PdAu3Sn6(001) slab (P2_1/c, #14), 4.8 Å film
functional: PBEsol
surface formation energy: 0.59 J m-2

BaMoO4 (C2/c)
functional: optPBE-vdW
median optical transition energy: 7.520 eV